Within PBEsol on r2SCAN geometries, an extra Ir atom in amorphous W2N (relaxed from the largest voids, mean over sites) (remark: not checked against measurements; a learned potential made the glass; the glass settled further at some sites) is found to have a formation energy with μ_Ir = E(bulk Ir) of 0.06 eV.